Zn3Si (space group Pmm2) by HSE06 -> theoretical electronic band gap 0.00 eV
CaAgTeCl (space group R-3m, no. 166) by HSEsol -> theoretical electronic band gap 2.49 eV
MgO (magnesium monoxide), sheared by +4.5% between the [001] and [110] axes by B1WC -> theoretical electronic band gap 6.08 eV; vs lab value: unstrained MgO (rock-salt, Fm-3m): band gap = 7.8 eV (approximate)
SrPtSiGe2 (space group Fmm2, no. 42) by r2SCAN -> theoretical electronic band gap 0.00 eV
GaS (gallium monosulfide) (space group Pnnm, no. 58), ε_[100] = -1%, uniaxial by RS-DDH -> theoretical electronic band gap 2.85 eV; vs lab value: unstrained GaS (P63/mmc): band gap = 2.4 eV (approximate)
TaMoAs2 (space group Imm2) by rSCAN -> theoretical electronic band gap 0.00 eV
C2ClNO (space group P-1, no. 2), external pressure of 3 GPa by PBEsol+D3(BJ) -> theoretical electronic band gap 2.58 eV
Sr2CuZn (space group Amm2, no. 38), same cell size and shape as Sr2IrZn by HISS+SOC -> theoretical electronic band gap 0.00 eV